Simulation summary

PBEsol+DMFT run on PdHF6 [C2/m] finished: largest long-lived d-shell local moment in the paramagnetic state = 0.584 μ_B, largest instantaneous d-shell moment m_inst = 1.328 μ_B
PBEsol+DMFT run on CrAu2 [I4/mmm] finished: largest long-lived d-shell local moment in the paramagnetic state = 4.257 μ_B, largest instantaneous d-shell moment m_inst = 4.354 μ_B
PBEsol+DMFT run on MnP-type SnPd finished: largest long-lived d-shell local moment in the paramagnetic state = 0.000 μ_B, largest instantaneous d-shell moment m_inst = 0.707 μ_B, mass enhancement factor = 1.010
PBEsol+DMFT run on CoPt6Sn [P4/mmm], +1% biaxial strain in the (001) plane finished: largest long-lived d-shell local moment in the paramagnetic state = 1.798 μ_B, largest instantaneous d-shell moment m_inst = 1.972 μ_B
PBEsol+DMFT run on manganese cobalt germanide (MnCoGe) [P6_3/mmc], -2.25% axial strain along [11-20] at fixed cross-section finished: largest long-lived d-shell local moment in the paramagnetic state = 2.645 μ_B, largest instantaneous d-shell moment m_inst = 3.016 μ_B
PBEsol+DMFT run on NiPtCuAl3 intermetallic [Pmm2] finished: largest long-lived d-shell local moment in the paramagnetic state = 0.241 μ_B, largest instantaneous d-shell moment m_inst = 0.987 μ_B, mass enhancement factor = 1.410
PBEsol+DMFT run on Pd3In intermetallic [Pm-3m] finished: largest long-lived d-shell local moment in the paramagnetic state = 0.031 μ_B, largest instantaneous d-shell moment m_inst = 0.673 μ_B, mass enhancement factor = 1.056
PBEsol+DMFT run on HfPtVS6 [P-31m] finished: largest long-lived d-shell local moment in the paramagnetic state = 0.865 μ_B, largest instantaneous d-shell moment m_inst = 1.898 μ_B, mass enhancement factor = 1.768
PBEsol+DMFT run on cobalt boride (Co2B3) [P6_3/mmc] finished: largest long-lived d-shell local moment in the paramagnetic state = 0.100 μ_B, largest instantaneous d-shell moment m_inst = 1.421 μ_B, mass enhancement factor = 1.216
PBEsol+DMFT run on Ta7Cr intermetallic [I4/mmm] finished: largest long-lived d-shell local moment in the paramagnetic state = 0.604 μ_B, largest instantaneous d-shell moment m_inst = 2.101 μ_B, mass enhancement factor = 1.114
PBEsol+DMFT run on iron boride (Fe3B) [I-42m], -1.5% equibiaxial strain in (001) finished: largest long-lived d-shell local moment in the paramagnetic state = 0.827 μ_B, largest instantaneous d-shell moment m_inst = 1.944 μ_B, mass enhancement factor = 1.998
PBEsol+DMFT run on Mn2FeAl3 intermetallic [P4/mmm], -1% equibiaxial strain in (001) finished: largest long-lived d-shell local moment in the paramagnetic state = 2.113 μ_B, largest instantaneous d-shell moment m_inst = 2.658 μ_B